DFT results

Calculations on Ni4MnAg3 (space group No. 139) with DFT-PBE yield a magnetization M of 0.66 μB per atom.

With DFT-PBEsol, we obtain for Y3O4Cl (space group No. 123) (remark: doubtful) a hole effective mass (harmonic mean over directions) of 1.124 mₑ.

Calculations on SnGeO3 (space group No. 155) with r2SCAN+rVV10 yield an average volume per atom of 12.3 A^3/atom.

With CHGNet 0.3.0 (machine-learned potential), we obtain for CdMg3O4 (space group No. 6) a minimum optical phonon frequency ω_min at the Γ point (imaginary modes negative) of 80.57 cm^-1.

With DFT-PBEsol, we obtain for MnFe2Pd4Ni5 (space group Pmm2) (+2% biaxial strain in the (001) plane, other dimensions held) a magnetization M of 1.20 μB per atom.

Calculations on Mo4S3Se5 (space group No. 156) ((0001) biaxial strain, ε = +0.8%) with DFT (LDA) yield a calculated Eg of 0.37 eV.

With DFT-PBE, we obtain for SrCeO3 (space group No. 156) ((0001) biaxial strain, ε = -4.5%) an εs of 21.0.

With DFT-PBEsol, we obtain for PbSi3Ge4 (space group No. 156) a N(E) within ~0.2 eV of EF of 0.141 states/eV per atom.

Calculations on SrInPb (space group Pnma) with DFT-PBEsol yield a N(E) within ~0.4 eV of EF of 0.400 states/eV per atom.

Calculations on Ge11C (space group P3m1) (+1.6% biaxial strain in the (0001) plane, other dimensions held) with PET-OMat-S (machine-learned potential) yield a total energy per atom referenced to zero strain of 5.299 meV/atom and a mean in-plane normal stress in the tension-positive convention of 2.327 GPa.

Calculations on SrPbZrTiO6 (space group No. 25) with DFT-PBEsol yield an incompressibility of 126 GPa.

Calculations on Y2HfTiO7 (space group No. 8) (at 5 GPa) with DFT (r2SCAN) (remark: doubtful) yield a hole effective mass (harmonic mean over directions) of 6.160 mₑ.

With optB88-vdW, we obtain for Ta3Si3CGe5 (space group No. 156) a formation energy per atom of 0.37 eV/atom.

With DFT-PBEsol, we obtain for FeNi2Cu (space group No. 160) an intraband plasma energy for polarisation parallel to the c axis of 4.778 eV, a direction-averaged resistivity scaling figure of merit (ρ0λ) of 7.029 10⁻¹⁶ Ω m², a ρλ figure of merit for basal-plane transport of 5.920 10⁻¹⁶ Ω m² and a ρλ along the c-axis of 11.24 10⁻¹⁶ Ω m².

With HSE06@PBE, we obtain for Ca2AuN (space group Fm-3m) (at 2.5 GPa) a calculated Eg of 0.93 eV.

Calculations on Sr2ZnH6 (space group No. 139) with hybrid DFT (HSE06) yield a calculated Eg^dir of 3.634 eV.